First-principles data

HSE06 predicts that SrMg2P2 (I4/mmm, #139) has a ρ of 2.921 g cm⁻³, an average nearest-neighbor distance of 2.738 Å, a lattice parameter along the a axis of 4.147 Å, a lattice parameter c of 13.10 Å and an average nearest-neighbor distance at the 4-coordinate Mg site of 2.568 Å.

HSE06 gives SrCu2S2 (P-3m1) a ρ of 4.899 g cm⁻³, an average nearest-neighbor distance of 2.510 Å, a lattice parameter along the a axis of 4.018 Å, a lattice parameter c of 6.759 Å and an average nearest-neighbor distance at the 6-coordinate Sr site of 2.947 Å.

r²SCAN gives Ta6Mn4CoPd (I4/mmm) a ρ of 13.91 g cm⁻³, an average nearest-neighbor distance of 2.642 Å, a lattice parameter along the a axis of 4.309 Å, a lattice parameter c of 18.91 Å and an average distance from the Ta site to the atoms in its nearest-neighbour shell of 2.780 Å.

PBEsol gives Zn3AgAl2 (Pm, #6) a ρ of 6.416 g cm⁻³, an average nearest-neighbor distance of 2.609 Å, an average bond length from Ag to its 12 closest atoms of 2.808 Å and an average bond length from Zn to its 12 closest atoms of 2.806 Å.

r2SCAN+D3(BJ) predicts that In2SnGeTe6 (P31m, #157) has a ρ of 5.939 g cm⁻³, an average nearest-neighbor distance of 2.715 Å, a lattice parameter along the a axis of 7.240 Å, a lattice parameter c of 7.308 Å, an average bond length from Ge to its 4 closest atoms of 2.584 Å and an average bond length from Sn to its 4 closest atoms of 2.697 Å.

PBEsol gives CoCN2 (P63/mmc, #194) a ρ of 4.803 g cm⁻³, an average nearest-neighbor distance of 1.429 Å, a lattice parameter along the a axis of 2.937 Å, a lattice parameter c of 9.158 Å and an average nearest-neighbor distance at the 6-coordinate Co site of 1.994 Å.

r²SCAN predicts that KPt2P2 (I4/mmm, #139) has a ρ of 7.453 g cm⁻³, an average nearest-neighbor distance of 2.625 Å, a lattice parameter along the a axis of 4.232 Å, a lattice parameter c of 12.22 Å and an average nearest-neighbor distance at the 4-coordinate Pt site of 2.389 Å.

r²SCAN gives Zn3PI3 (Pm) a ρ of 4.799 g cm⁻³, an average nearest-neighbor distance of 2.473 Å, a lattice parameter along the a axis of 6.916 Å, a length of lattice vector b of 4.139 Å, a lattice parameter c of 7.348 Å and a lattice parameter β (conventional cell) of 90.11 degrees. When Zn3PI3 (disordered defect zincblende, F-43m) is measured, the density is 4.87 g/cm³.

r²SCAN predicts that ScPdSi (P-62m, #189) has a ρ of 6.076 g cm⁻³, an average nearest-neighbor distance of 2.607 Å, a lattice parameter along the a axis of 6.572 Å, a lattice parameter c of 3.934 Å and an average nearest-neighbor distance at the 11-coordinate Sc site of 2.931 Å.

r²SCAN gives Sc2ZrAlN (P4/mmm, #123) a ρ of 4.294 g cm⁻³, an average nearest-neighbor distance of 2.382 Å, a lattice parameter along the a axis of 4.382 Å, a lattice parameter c of 4.474 Å and an average nearest-neighbor distance at the 2-coordinate Zr site of 2.237 Å.

r²SCAN gives BaCaAuAs (F-43m, #216) a ρ of 6.678 g cm⁻³, an average nearest-neighbor distance of 3.311 Å, a lattice parameter along the a axis of 7.645 Å and an average nearest-neighbor distance at the 8-coordinate As site of 3.311 Å.

r²SCAN predicts that CuMn2As2O8 (P-1) has a ρ of 4.558 g cm⁻³, an average nearest-neighbor distance of 1.763 Å, a lattice parameter along the a axis of 5.092 Å, a length of lattice vector b of 5.448 Å, a lattice parameter c of 6.803 Å and an average nearest-neighbor distance at the 5-coordinate Mn site of 2.127 Å.

r²SCAN gives NiRhAl2 (Fm-3m) a ρ of 7.094 g cm⁻³, an average nearest-neighbor distance of 2.540 Å, a lattice parameter along the a axis of 5.866 Å and an average nearest-neighbor distance at the 8-coordinate Rh site of 2.540 Å.

r²SCAN gives Ca2MgF6 (I4/mmm) a ρ of 3.299 g cm⁻³, an average nearest-neighbor distance of 2.089 Å, a lattice parameter along the a axis of 3.794 Å, a lattice parameter c of 15.27 Å and an average nearest-neighbor distance at the 12-coordinate Ca site of 2.731 Å.

r²SCAN gives ordered Nb0.5Ta0.5Mo2 (Cmm2, #35) a ρ of 11.15 g cm⁻³, an average nearest-neighbor distance of 2.737 Å, a lattice parameter along the a axis of 3.192 Å, a length of lattice vector b of 4.558 Å, a lattice parameter c of 13.46 Å and an average nearest-neighbor distance at the 8-coordinate Ta site of 2.779 Å.

r²SCAN gives CoTaO3 (R-3, #148) a ρ of 8.627 g cm⁻³, an average nearest-neighbor distance of 2.005 Å, a lattice parameter along the a axis of 5.316 Å, a lattice parameter c of 13.59 Å and an average nearest-neighbor distance at the 6-coordinate Ta site of 2.024 Å.

r²SCAN predicts that Ca2MgSe3 (P-3m1) has a ρ of 3.909 g cm⁻³, an average nearest-neighbor distance of 2.867 Å, a lattice parameter along the a axis of 4.088 Å, a lattice parameter c of 10.02 Å and an average nearest-neighbor distance at the 6-coordinate Se site of 2.893 Å.

HSE06 gives KLaSi2O6 (Fm-3m, #225) a ρ of 5.637 g cm⁻³, an average nearest-neighbor distance of 1.976 Å, a lattice parameter along the a axis of 7.300 Å and an average nearest-neighbor distance at the 6-coordinate Si site of 1.825 Å.

r²SCAN gives CGe2Si2 (Imm2, #44) a ρ of 4.211 g cm⁻³, an average nearest-neighbor distance of 2.166 Å, a lattice parameter along the a axis of 3.599 Å, a length of lattice vector b of 3.608 Å, a lattice parameter c of 25.93 Å and an average nearest-neighbor distance at the 4-coordinate C site of 2.080 Å.

r²SCAN gives Mg2Cd2Te3S (Cm) a ρ of 4.546 g cm⁻³, an average nearest-neighbor distance of 2.656 Å, a lattice parameter along the a axis of 14.81 Å, a length of lattice vector b of 4.471 Å, a lattice parameter c of 7.726 Å and a lattice parameter β (conventional cell) of 100.5 degrees.

r2SCAN+D3(BJ) gives HfTiSn2S4Se4 (P1) a ρ of 5.281 g cm⁻³, an average nearest-neighbor distance of 2.533 Å, a lattice parameter along the a axis of 7.051 Å, a length of lattice vector b of 7.140 Å, a lattice parameter c of 7.305 Å and an average bond length from Ti to its 6 closest atoms of 2.535 Å.

r²SCAN predicts that SnPbSi2O8 (Cmmm, #65) has a ρ of 6.852 g cm⁻³, an average nearest-neighbor distance of 1.843 Å, a lattice parameter along the a axis of 6.331 Å, a length of lattice vector b of 6.519 Å, a lattice parameter c of 5.990 Å and an average nearest-neighbor distance at the 6-coordinate Pb site of 2.124 Å.

r²SCAN predicts that NaLi2VO4 (I-42m, #121) has a ρ of 2.797 g cm⁻³, an average nearest-neighbor distance of 1.858 Å, a lattice parameter along the a axis of 4.979 Å, a lattice parameter c of 7.272 Å and an average nearest-neighbor distance at the 4-coordinate Na site of 2.323 Å.

r2SCAN+D3(BJ) predicts that TiSnPtS6 (P3m1, #156) has a ρ of 5.010 g cm⁻³, an average nearest-neighbor distance of 2.458 Å, a lattice parameter along the a axis of 3.542 Å, a lattice parameter c of 16.90 Å and an average nearest-neighbor distance at the 6-coordinate Ti site of 2.450 Å.